First-principles data

Task: estimate the WC result for the (001) surface of Sr4CaO5 in I4/m (7.6 Å film) (remark: doubtful).
Answer: calculated smallest direct gap 3.321 eV

Q: What does HSE06 give for the (010) surface of BaYCuSe3 in P21/m (8.2 Å film)?
A: The calculated smallest direct gap is 2.616 eV.

Task: estimate the HSE06@PBE result for the (10-10) face of YAuO2 in P6_3/mmc (6.1 Å film).
Answer: calculated smallest direct gap 3.768 eV

Task: estimate the HSEsol result for the (010) face of In3Al2P3Sb2 in Cm (6.3 Å film).
Answer: calculated smallest direct gap 1.157 eV

Task: estimate the r2SCAN result for the (110) face of Sr2Sn3O8 in C2/m (5.6 Å film).
Answer: calculated smallest direct gap 2.656 eV

Task: estimate the MGGAC result for the (110) face of Ga2PBi in I-42d (4.2 Å film).
Answer: calculated smallest direct gap 2.132 eV

Q: What does PBEsol give for the (111) face of Li2PtH6 in Fm-3m (3.8 Å film)?
A: The calculated smallest direct gap is 4.378 eV.

Task: estimate the PBEsol result for the (001) face of TlCl in Fm-3m (12.7 Å film).
Answer: calculated smallest direct gap 2.768 eV
In experiments on bulk TlCl (Pm-3m), the smallest direct gap is 3.42 eV.

Task: estimate the HSEsol result for a 2D sheet of ordered ZrS0.5Se1.5 in Pmn2_1 (4 layers).
Answer: calculated smallest direct gap 1.018 eV

Q: What does HSE06+D3 give for a 2D sheet of BaSbSe2F in P2_1/c (2 layers)?
A: The calculated smallest direct gap is 2.043 eV.

Task: estimate the HISS result for the (11-20) surface of NaBC in P63/mmc (5.6 Å film).
Answer: calculated smallest direct gap 1.902 eV

Task: estimate the HSE06 result for the (11-20) surface of Li2Nb2Se3S in P3m1 (8.6 Å film).
Answer: calculated smallest direct gap 0.628 eV